DFT results

LiH (F-43m) | the relaxation of a second structure type (r2SCAN+rVV10) | calculated change of the functional's gap to the rock-salt form: -1.09 eV | change of volume to the rock-salt form: -18.6 %